Simulation summary

Compound & Symmetry & Method & Result \\
\hline
RbCH$_{4}$ & Pnma & r²SCAN+rVV10 & ε$_{2}$ at 3 eV excluding the intraband (Drude) term 0.13; ε$_{2}$ at 5 eV excluding the intraband (Drude) term 0.13 \\
Ni4GeSi3 & Pm & DFT (r2SCAN) & ε$_{2}$ at 0.5 eV excluding the intraband (Drude) term 18; ε$_{2}$ at 0.75 eV excluding the intraband (Drude) term 17; ε$_{2}$ at 1 eV excluding the intraband (Drude) term 13; ε$_{2}$ at 1.25 eV excluding the intraband (Drude) term 14; ε$_{2}$ at 1.5 eV excluding the intraband (Drude) term 17; ε$_{2}$ at 2 eV excluding the intraband (Drude) term 22 \\